Simulation summary

Q: What does DFT-PBEsol give for CrTiN2 in P4/mmm (+2.4% uniaxial strain along [001])?
A: The volume is 9.1 Å³ per atom.